With derived from a calculation of effective masses (r2SCAN on HSE06+D3's structure, without spin-orbit coupling), we obtain for orthorhombic AsHSi (Pnma, #62) an average in-plane hole effective mass (r2SCAN) of 1.38 m_e. Calculations on orthorhombic strontium pyrotantalate (Sr2Ta2O7) (Cmc21, #36) with r2SCAN, of the electrons alone, at long wavelengths yield a refractive index n of 2.030 and a birefringence of 0.082. As measured, ThSe (NaCl type, Fm-3m) has a density of 10.16 g/cm³ (X-ray density, X-ray diffraction). Calculations on ThSe (Pm-3m) with r2SCAN yield a calculated density of 10.50 g/cm3, a ΔE vs. competing phases of 165 meV/atom, a crystal binding energy relative to isolated atoms of 5.79 eV/atom and a D(E_F) of 0.41 per eV per atom. With PBEsol, we obtain for Ti2CF2 (P-3m1) a computed energy band gap of 0.00 eV. Calculations on tetragonal BiInLi2Te4 (I-42m, #121) with r2SCAN, of the electrons alone, at long wavelengths yield a birefringence of 0.720 and a refractive index n of 3.316. With r2SCAN, we obtain for Zr2CoH5 (P4/ncc) a highest Γ-point phonon frequency without LO–TO splitting of 1427 cm-1, a wavenumber of the softest optical phonon of 97 cm-1 and an in-phase vibration frequency of H and its periodic replicas of 1187 cm-1. With r2SCAN, we obtain for rhombohedral Ca2CdLi6O6 (R-3, #148) an E_form of -2.20 eV/atom. With HSE06+D3, we obtain for monoclinic Cl14Po3Zr3 (P2, #3) a V/N of 28.4 Å^3/atom. With HSE06, we obtain for NaSb(PO4)2 (C2/m) a computed energy band gap of 4.54 eV. When PbI2 (hexagonal, P-3m1) is measured, the band gap is 2.57 eV. Calculations on 6R-lead(II) iodide with HSE06 yield a computed minimum direct energy gap of 3.16 eV. Calculations on tetragonal ReTi2 (I4/mmm, #139) with r2SCAN yield a V/N of 16.0 Å^3/atom. With r2SCAN+rVV10, we obtain for Sr3Sc2O5I2 (Cmcm) a V/N of 19.6 Å^3/atom. With HSE06, we obtain for rhombohedral AsCa5Cl7 (R-3m, #166) a computed minimum direct energy gap of 3.49 eV. With r2SCAN+rVV10, we obtain for hexagonal BeNaP (P63/mmc, #194) a V/N of 16.8 Å^3/atom. With PBEsol, we obtain for tetragonal CuHf2 (I4/mcm, #140) an electron-phonon-coupling-weighted log-average phonon energy of 7.8 meV, a London penetration depth λ_L in the clean limit of 82 nm, an intrinsic coherence length ξ_0 of 17 nm, a Fermi-surface variation of the superconducting energy gap Δ of 33 % and a product λ⟨ω²⟩ of EPC constant and mean square phonon frequency of 140 meV². With r2SCAN, for the best-conducting or the mean polarisation, we obtain for tetragonal BaBi2Sb (P4/mmm, #123) a lowest plasmon energy for the electric field along the most conductive direction or averaged over directions of 11.02 eV. With r2SCAN+D4, we obtain for monoclinic C2Cl2N2S2Ti (P21/c, #14) a magnetization M of 0.00 Bohr magnetons per atom. Calculations on tetragonal B2Co2Sc (I4/mmm, #139) with r2SCAN yield a calculated density of 6.07 g/cm3, a ΔE vs. competing phases of -14 meV/atom, a crystal binding energy relative to isolated atoms of 5.73 eV/atom and a D(E_F) of 0.36 per eV per atom. With RPBE against the same structure, we obtain for cubic InMg3 (Fm-3m, #225) (compare: structure) a RPBE energy relative to the lower-energy structure reported for its trial of 45 meV/atom. With r2SCAN, from the optical spectrum, we obtain for tetragonal In2LiMg (P4/mmm, #123) a plasma frequency ω_p of the free electrons of 8.26 eV. Calculations on orthorhombic CrNi2O3 (Immm, #71) with r2SCAN+U yield a V/N of 9.6 Å^3/atom. Calculations on LiZr3P4 (Pm-3m) with r2SCAN yield an E_form of -1.27 eV/atom. With a learned potential, harmonic, on a structure that the potential relaxed and DFT didn't, we obtain for hexagonal KSeTl (P-62m, #189) (element: K) a lowest zone-center optical phonon frequency (MLIP, imaginary shown as negative) of -33 cm-1, a highest Γ-point phonon frequency without LO-TO splitting (machine-learning potential) of 122 cm-1, a minimum phonon frequency over cell-doubling q-points with a machine-learned interatomic potential (negative values denote imaginary frequencies) of -38 cm-1, a MLIP minimum phonon frequency ω_min (negative if imaginary, otherwise 0) of -38 cm-1 and a phonon ω_max (MLIP) of 144 cm-1. With r2SCAN, we obtain for rhombohedral Na3S3SbSe (R3m, #160) an electronic dielectric constant of 4.55, a minimum optical phonon frequency at q = 0 of 52 cm-1, a maximum zone-center phonon frequency with LO-TO splitting of 400 cm-1 and a mean wavenumber of the polar vibrational modes of 66 cm-1. Calculations on Na3H3Se2S (P3m1) (start: r²SCAN) with GW (G0W0 from r2SCAN) yield a computed energy band gap of 5.07 eV. Calculations on orthorhombic Ga4LuNi (Cmcm, #63) with r2SCAN yield a V/N of 16.3 Å^3/atom. Calculations on CrB-type AlHf (Cmcm, #63) with r2SCAN yield an electrical resistivity due to phonon scattering at room temperature in the direction of highest conductivity, calculated with r²SCAN of 14.76 micro-ohm cm, a ratio of the largest to the smallest principal resistivity calculated with r2SCAN of 2.79, a phonon contribution to the electrical resistivity at 77 K (Ziman formula) of 4.54 micro-ohm cm, a phonon-limited (1/ρ)(dρ/dT) at room temperature from r2SCAN of 0.357 % per K, a τ_Drude (300 K, r2SCAN) of 8.5 fs and an unscreened plasma frequency ω_p from the r²SCAN functional of 4.82 eV. With HSE06, on the structure from r2SCAN, of the electrons alone, at long wavelengths, we obtain for monoclinic magnesium thiocyanate (Mg(SCN)2) (C2/m, #12) a Δn (HSE06) of 0.409 and a refractive index n (HSE06) of 1.736. As measured, YC2 (I4/mmm) has a density of 4.53 g/cm³ (tetragonal) and a cohesive energy of 6.81 eV per atom (tetragonal, atomization energy from thermochemical data at 298 K). Calculations on α-yttrium dicarbide with r2SCAN yield a calculated density of 4.49 g/cm3, a ΔE vs. competing phases of 56 meV/atom, a crystal binding energy relative to isolated atoms of 6.81 eV/atom and a D(E_F) of 0.25 per eV per atom. With G0W0 with spin-orbit coupling, we obtain for rhombohedral barium magnesium carbonate (BaMg(CO3)2) (R-3m, #166) a computed energy band gap of 7.65 eV. With DD-r2SCANH with spin-orbit coupling, we obtain for rhombohedral Ba2O6TeZn (R-3m, #166) an E_g^dir − E_g (DD-r2SCANH) of 0.04 eV. With r2SCAN, we obtain for trigonal HRe2 (P-3m1, #164) a magnetization M of 0.00 Bohr magnetons per atom.